Computed values

Calculations on Zr3TiS8 (R-3m, no. 166) with r2SCAN+rVV10 yield a G-modulus of 19.5 GPa, a Young's modulus of 49.7 GPa, a negative ratio of transverse to axial strain of 0.28, a density of 3.54 g/cm^3, a B of 28.0 GPa and a universal elastic anisotropy index of 14. With r2SCAN+rVV10, we obtain for La2(C4O4)(SO4)2·4H2O (P21/c, no. 14) a G-modulus of 18.5 GPa, a Young's modulus of 49.3 GPa, a negative ratio of transverse to axial strain of 0.33, a density of 3.22 g/cm^3, a B of 42.7 GPa and a universal elastic anisotropy index of 1.7. Calculations on W2Al3Ge (P1, no. 1) with r²SCAN yield a G-modulus of 103 GPa, a Young's modulus of 259 GPa, a negative ratio of transverse to axial strain of 0.26, a density of 9.61 g/cm^3, a B of 180 GPa and a universal elastic anisotropy index of 0.89. With r²SCAN, we obtain for Sc3Ru2Ag (P4/mmm, no. 123) a G-modulus of 49.3 GPa, a Young's modulus of 130 GPa, a negative ratio of transverse to axial strain of 0.31, a density of 7.04 g/cm^3, a B of 114 GPa and a universal elastic anisotropy index of 0.49. Calculations on elpasolite Cs2NaScF6 (Fm-3m) with r²SCAN yield a G-modulus of 21.6 GPa, a Young's modulus of 55.2 GPa, a negative ratio of transverse to axial strain of 0.28, a density of 4.33 g/cm^3, a B of 41.0 GPa and a universal elastic anisotropy index of 0.19. Calculations on Mg3Ag4Al (R-3m, no. 166) with r²SCAN yield a G-modulus of 35.5 GPa, a Young's modulus of 92.8 GPa, a negative ratio of transverse to axial strain of 0.31, a density of 6.34 g/cm^3, a B of 80.2 GPa and a universal elastic anisotropy index of 2.6. Calculations on Mg5In6Ga (Immm, no. 71) with r²SCAN yield a G-modulus of 17.3 GPa, a Young's modulus of 46.3 GPa, a negative ratio of transverse to axial strain of 0.34, a density of 5.40 g/cm^3, a B of 47.7 GPa and a universal elastic anisotropy index of 0.15. With r²SCAN, we obtain for Ca7Pd2Au2 (Imm2) a G-modulus of 16.1 GPa, a Young's modulus of 42.6 GPa, a negative ratio of transverse to axial strain of 0.32, a density of 4.83 g/cm^3, a B of 40.2 GPa and a universal elastic anisotropy index of 0.56.